{"compound": "ordered Ta₀.₅Nb₀.₅As₀.₅P₀.₅", "space_group": "#44", "system": "biaxially strained by +1.5% in the (001) plane, cell otherwise fixed", "method": "vdW-DF", "Fermi velocity averaged over the Fermi surface [10⁵ m/s]": 3.345}
{"compound": "CoAg", "space_group": "Pm-3m", "method": "GGA-PBE", "remark": "doubtful", "Fermi velocity averaged over the Fermi surface [10⁵ m/s]": 2.738}
{"compound": "LiAgAuSn", "space_group": "#216", "method": "r2SCAN+D3(BJ)", "remark": "doubtful", "Fermi velocity averaged over the Fermi surface [10⁵ m/s]": 12.08}
{"compound": "NiAs-type CrAs", "space_group": "P63/mmc", "method": "r²SCAN", "remark": "doubtful", "Fermi velocity averaged over the Fermi surface [10⁵ m/s]": 4.905}